First-principles data

Compound	Space group	Case	Functional	Remark	Surface energy [J/m2]
Ag2 S3(010) surface	Fdd2	12.3 Å film	DFT-LDA	doubtful: it includes the strain energy of another functional's geometry	0.30
In5P4Sb	Imm2	(010) surface, 10.6 Å film	r2SCAN meta-GGA	-	0.67